Simulation summary

1. amorphous InGaZnO4 quenched at 270 K/ps, O atom (bonded to 3 Ga at 1.85 to 1.90 Å), defect-free, quenched sample 6: HSE06 on r2SCAN geometries (remark: such values missed their lab check; a learned potential made the glass) quadrupole coupling C_Q of ¹⁷O 5.75 MHz
2. model SiOCH: methylated a-SiO2, 2.8 Si-CH3 nm⁻², 1.4 OH nm⁻², inhibitor layer of FC6H4NH2 (bound by FC6H4NH2 → C6H5NF* + H*, opening a bond of the surface), 1.45 nm² cell: HSE06-D3(BJ)//r2SCAN+rVV10 (remark: r2SCAN+rVV10 missed its lab check on layers' densities and losses; one patch of a glass that a learned potential made; the slab may have a lower form; this layer may not form) saturation coverage (until sites run out or further molecules gain over 0.7 eV less than the first) 1.4 molecules per nm²